Computed values

Q: What does detailed balance with unit sticking on optB88-vdW//rev-vdW-DF2 give for HCHO adsorbate on the aluminum-terminated (001) face of θ-CuAl2 (remark: the same calculation in rev-vdW-DF2 missed its lab check on binding energies)?
A: The lg(k_des/s⁻¹) at T = 200 °C is -9.5, the lg(k_des/s⁻¹) at T = 300 °C is -4.9 and the lg(k_des/s⁻¹) at T = 400 °C is -1.6.

Q: What does transition-state theory on rev-vdW-DF2//r2SCAN+rVV10 give for the reaction Hf(NO3)4 → Hf(NO3)3* + NO3* (with one of the surface's OH pulled off it and onto the Hf) on amorphous Ta2O5 with 4.7 OH/nm² (1.27 nm² slab cell, gas phase at 10 Pa) (remark: this method missed its lab check on sticking probabilities; one patch of a glass that a learned potential made; the slab has a lower form; with estimated vibrations)?
A: The log10 of the forward rate constant from the adsorbed state (s⁻¹) at 250 °C is 0.8.

Q: What does rev-vdW-DF2 give for cyclo[CH(CH(CH3)2)CH2CH2CH(CH3)CH2CH2] adsorbed on Ru(10-15) (remark: this method missed its lab check)?
A: The ΔE_ads (negative for stable adsorption) is -1.31 eV and the formation energy referenced to gas-phase CH4 and H2 is 4.92 eV.

Task: estimate the r²SCAN result for a Rh dopant on a Ga site in InGaZnO4 (P2/m, monoclinic) (chemically ordered cations, lowest-energy relaxed structure in each charge state) (remark: not checked against measurements).
Answer: defect relaxation volume for q = 0 4.9 Å³